Formula, Symmetry, Functional, ε_∞, Ionic contribution to the dielectric constant, Refractive index (RI), Refractive index anisotropy (Δn), Below-gap reflectance, Electronic polarisability [Å³ per formula unit]
BaH2TeO2F4, "Pmn21, #31", DFT-r2SCAN, 2.68, 7.69, 1.64, 0.065, 0.058, 11.7